Simulation summary

Ni6TiSiGe3 in P-6m2 by LDA (remark: doubtful: it includes the strain energy of another functional's geometry) => mixing enthalpy with respect to P-6m2 Ni6TiGe4 and P-6m2 Ni6TiSi4 -19.20 meV/atom